compound	symmetry	method	G [GPa]	elastic modulus [GPa]
Mg4ZrN4	#2	r2SCAN+rVV10	57	146
LuRuGe	#62	r²SCAN	52	139
LiV4O10	#31	r2SCAN+U	28	72
L12 MnPd3	-	r²SCAN	56	150
Y2CSe	#194	r²SCAN	73	177
ABW-type RbAlSiO4	-	r²SCAN	31	76
LuMoSi	Pnma	r²SCAN	87	216
BiSb7Te12	#12	r2SCAN+rVV10	20	49
Ga2AlTe3	#12	r2SCAN+rVV10	14	34
MoBr2Cl3	#2	r2SCAN+U+rVV10	8	20
lead aluminate	#40	r²SCAN	41	105
MgAg2In	#225	r²SCAN	27	73
MgNi5Be4	#123	r²SCAN	104	257
Re2AlSi3	#99	r²SCAN	153	377
Ti5Mo3	R-3m	r²SCAN	47	129
La2O	P4/mmm	r²SCAN	29	77
Fe3Ge2	#166	r²SCAN	66	169
Ni7Cu	Fm-3m	r²SCAN	95	249
Nb2VB6	#191	r²SCAN	224	536
cryolite-type sodium hexafluoroindate	-	r²SCAN	23	60
Ba2V3O9	#4	r²SCAN	31	77
Cu2NiO2	#15	r²SCAN	23	64
tetragonal thallium indium diselenide	#140	r²SCAN	14	36
Co3Ni8	#12	GGA-PBEsol	118	302
BaCeN2	#194	r2SCAN+rVV10	46	122
ThCr2Si2-type BaCo2As2	-	r²SCAN	43	106
K2CdGeS4	I-42m	r²SCAN	15	38
Ba3InAs3	#62	r2SCAN+rVV10	20	50
CaHg2Se2S	Cmc21	r2SCAN+rVV10	12	33
BiSc4Te3	#194	r²SCAN	38	96
KIr2O6	P-31m	r²SCAN	24	64
YSbSe3	#11	r²SCAN	12	31